Computed values

LDA run on tetragonal Sr₅O₄ (strontium oxide) (space group I4/m, no. 87), (001) surface plane, 10.4 Å film (remark: doubtful: it includes the strain energy of another functional's geometry) finished: surface energy = 0.49 J/m2
MACE-MPA-0+D3(BJ) (machine-learned potential) run on monoclinic Bi₃InS₆ (bismuth indium sulfide) (space group P2₁/m, no. 11), (010) surface plane, 8.0 Å film finished: surface energy = 0.49 J/m2
BEEF-vdW run on hexagonal Y₆MoSb₂ (yttrium molybdenum antimonide) (space group P6̄2m, no. 189), (101̄0) surface plane, 7.0 Å film (remark: doubtful: it includes the strain energy of another functional's geometry) finished: surface energy = 0.89 J/m2
MACE-MPA-0 (machine-learned potential) run on Ta5Mo4Ni (space group P4/mmm), (101) surface, 9.4 Å film finished: surface energy = 3.07 J/m2
r2SCAN+D3(BJ) run on trigonal SrZnO₂ (strontium zinc oxide) (space group P3₁21, no. 152), (101̄0) surface plane, 16.3 Å film finished: surface energy = 1.24 J/m2
TM run on hexagonal Ca₂Zn₃Al intermetallic (space group P6₃/mmc, no. 194), (101̄0) surface plane, 14.5 Å film (remark: doubtful: it includes the strain energy of another functional's geometry) finished: surface energy = 1.01 J/m2
HSE06 run on tetragonal MnFeGa intermetallic (space group I4mm, no. 107), (110) surface plane, 5.5 Å film (remark: doubtful: it includes the strain energy of another functional's geometry) finished: surface energy = 0.51 J/m2
r2SCAN+D3(BJ)-ATM run on orthorhombic Ag₂S₃ (silver sulfide) (space group Fdd2, no. 43), (100) surface plane, 12.0 Å film finished: surface energy = 0.59 J/m2
r2SCAN run on CsTl2NbTe4 (space group I-42m), (100) surface, 20.5 Å film finished: surface energy = 0.16 J/m2
LDA run on orthorhombic BiMnO₃ (bismuth manganese oxide) (space group Pnma, no. 62), (100) surface plane, 11.2 Å film (remark: doubtful: it includes the strain energy of another functional's geometry) finished: surface energy = 1.22 J/m2
MACE-MPA-0 (machine-learned potential) run on tetragonal TiPd₂ intermetallic (space group I4/mmm, no. 139), (001) surface plane, 12.9 Å film finished: surface energy = 1.40 J/m2
MACE-MPA-0 (machine-learned potential) run on VNiGa2 (space group P4/mmm), (110) surface, 5.7 Å film finished: surface energy = 1.30 J/m2
r2SCAN run on orthorhombic SrSnO₃ (space group Pnma, no. 62), (001) surface plane, 11.4 Å film finished: surface energy = 1.41 J/m2
HSE06 run on monoclinic La₂ScTiO₆ (lanthanum scandium titanium oxide) (space group P2₁/c, no. 14), (010) surface plane, 11.3 Å film finished: surface energy = 1.12 J/m2
PET-OMAD-S (machine-learned potential) run on tetragonal BaAu₂GaAl intermetallic (space group I4̄m2, no. 119), (100) surface plane, 8.9 Å film finished: surface energy = 0.81 J/m2
LDA run on trigonal Ca₂MgO₃ (calcium magnesium oxide) (space group P3̄m1, no. 164), (112̄0) surface plane, 8.1 Å film (remark: doubtful: it includes the strain energy of another functional's geometry) finished: surface energy = 1.92 J/m2
PBEsol run on monoclinic NiNbO₄ (nickel niobium oxide) (space group C2/m, no. 12), (001) surface plane, 18.4 Å film (remark: doubtful) finished: surface energy = 0.80 J/m2
vdW-DF-cx run on tetragonal Hf₂FePtSb₂ (hafnium iron platinum antimonide) (space group I4̄2d, no. 122), (110) surface plane, 8.8 Å film (remark: doubtful: it includes the strain energy of another functional's geometry) finished: surface energy = 1.97 J/m2
HSE06 run on trigonal Ti₃TaGa₂C₂ (titanium tantalum gallium carbide) (space group P3m1, no. 156), (112̄0) surface plane, 4.6 Å film (remark: doubtful: it includes the strain energy of another functional's geometry) finished: surface energy = 2.70 J/m2
HSE06 run on monoclinic RbCl₂F (space group Cm, no. 8), (010) surface plane, 4.6 Å film finished: surface energy = 0.09 J/m2
PBEsol run on triclinic HfZr₃Nb intermetallic (space group P1̄, no. 2), (010) surface plane, 7.0 Å film finished: surface energy = 1.69 J/m2
PBEsol run on HgZn4Te5 (space group R3m), (11-20) surface, 8.7 Å film finished: surface energy = 0.27 J/m2
r2SCAN+SOC run on monoclinic Zr₂Ta₃Ge₄ (zirconium tantalum germanide) (space group P2₁/c, no. 14), (010) surface plane, 10.4 Å film (remark: doubtful: it includes the strain energy of another functional's geometry) finished: surface energy = 2.21 J/m2
PBEsol run on cubic AgAt (space group F4̄3m, no. 216), (110) surface plane, 7.0 Å film finished: surface energy = 0.10 J/m2